PET-OMAD-S (machine-learned potential) predicts that GaPdCaBa (R3m, #160) (remark: without LO-TO splitting) has an ω_max(Γ) of 191 cm⁻¹.
r2SCAN gives Sc3Y2GaN6 (P-6m2) (remark: without LO-TO splitting) an ω_max(Γ) of 782 cm⁻¹.